Calculated properties

triclinic K2B4O5(OH)4·H2O in No. 2; DFT-r2SCAN; mean electron effective mass 0.62 m_e
monoclinic Cu2AgCs3Cl8 in No. 12; r²SCAN+rVV10; mean electron effective mass 4.70 m_e